Calculated properties

When Bi3Sb2Te5 [#166] is calculated with DFT-PBEsol, the lattice parameter along the a axis is 4.734 Å, the cell parameter along the c axis is 48.00 Å, the mass density is 8.065 g/cc, the mean nearest-neighbour distance is 3.157 Å, the shortest Sb–neighbor distance in the first coordination shell is 3.121 Å and the longest Sb–X distance (X = first-shell neighbor) is 3.153 Å.
When Sn3Ge5 [#6] is calculated with PBEsol0 (remark: doubtful: the step to a band edge, which was taken from another method's bands, may not hold here), the theoretical smallest valence-to-conduction band gap at the same k-point is 0.593 eV.
When BaPbTi2O6 [#44] is calculated with DFT (r2SCAN), the volume per atom is 12.8 Å³/atom.
When Y6ScGaN8 [#12] (under uniaxial strain of +1% in the [001] direction, other dimensions fixed) is calculated with DFT-PBE, the theoretical E_gap is 0.40 eV.
When InGaBi2 [#166] is calculated with LAK, the electronic density of states near the Fermi level (within about 0.2 eV) is 0.564 states/eV per atom and the average vF is 9.606 10⁵ m/s.
When ZrTiN2 [#166] is calculated with DFT-PBEsol, the lattice parameter along the a axis is 3.103 Å, the cell parameter along the c axis is 30.41 Å, the mass density is 6.565 g/cc, the mean nearest-neighbour distance is 2.182 Å, the shortest N–neighbor distance in the first coordination shell is 2.143 Å and the longest N–X distance (X = first-shell neighbor) is 2.248 Å.
We ran PET-OMAD-S (machine-learned potential) on VTaSi2 [#47] (under 5 GPa) and found that its volume per atom is 13.7 Å³/atom.
We ran DFT-PBEsol on an atomically thin sheet of hafnium diselenide (HfSe2) and found that its conduction-band effective mass is 0.30 m0.
When an atomically thin sheet of thallium iodide (TlI) (biaxial strain ε∥ = +1.5%) is calculated with PBE0@PBE, the theoretical E_gap is 4.27 eV.
We ran DFT (r2SCAN) on B5P3N2 [#160] and found that its hole effective mass (harmonic mean over directions) is 0.312 m0.
We ran DFT-PBE on CdZnSeTe [Pm] (+2% biaxial strain in the (001) plane, other dimensions held) (remark: doubtful) and found that its strain energy Es is 6.275 meV/atom.
We ran DFT-PBEsol on FeBi [#63] (remark: not the ground state) and found that its mass density is 11.39 g/cc, its mean nearest-neighbour distance is 2.709 Å, its lattice parameter along the a axis is 3.846 Å, its unit-cell edge length b is 7.428 Å, its cell parameter along the c axis is 5.407 Å and its ⟨d⟩ from the Bi site to its 6 NNs is 2.715 Å.